With rev-vdW-DF2, we obtain for the band of the torsion of CH3 bonded to C (mixed with the Hf-N stretch of N bonded to two C and Hf; one mode per cell) at the reacting site before the step (O)2Hf(NEtMe)2* + H2O → (O)2Hf(NEtMe)(OH)* + HNEtMe (earlier: Hf(NEtMe)4 binds at O-H and loses NEtMe as HNEtMe, then the grafted group loses NEtMe as HNEtMe to another O-H) on amorphous SiO2 with 4.1 OH/nm² (1.5 nm² per periodic cell) (remark: such values missed their lab check in r2SCAN+rVV10; one small patch, and a learned potential made the glass; less sure, as it couples to atoms that were held) a wave number (harmonic) of 295 cm-1.